DFT results

Within RPBE on rescaled PBEsol geometries, the B step (close-packed, with a triangular microfacet) on the (111) surface of Pt in #225 (unreconstructed, one layer high, from the vicinal (221) surface with terraces 8.0 Å wide) (remark: such dipoles came out smaller than the few measured ones) is found to have a step dipole per period along the edge (positive values lower the work function) of 0.162 D.
Within DFT (PBEsol), the close-packed steps (A and B in turn) on the (0001) surface of Co in #194 (unreconstructed, one layer high, from the vicinal (0 1 -1 10) surface with terraces 10.6 Å wide, mean of two alternating steps) (remark: such dipoles came out smaller than the few measured ones) is found to have a step dipole per period along the edge (positive values lower the work function) of 0.191 D.